Computed values

amorphous Ni60Al15C25 (a-Ni60Al15C25), melt-quenched, begun with parallel moments | r²SCAN on PBEsol geometries (remark: some light atoms bonded to each other; this functional tends to overestimate metals' moments; a learned potential made the glass) | average atomic moment magnitude: 0.00 μ_B | largest atomic moment (magnitude): 0.00 μ_B